1. MnFe2Co4Ni5 [Pmmm, orthorhombic]: DFT-LDA (remark: doubtful: it includes the strain energy of another functional's geometry) formation energy 0.0 eV/atom
2. BaPbH6(11-20) [R-3m, rhombohedral], 3.6 Å thick film: PET-OMat-S (machine-learned potential) surface formation energy 0.2 J m-2
3. Fe2CoCu(110) [Pmmm, orthorhombic], 4.0 Å thick film: DFT-LDA electron work function 5.2 eV
4. Sb2Se2Te [R-3m], sheet, 2 layers: r2SCAN+D4 valence band maximum below the vacuum level 5.2 eV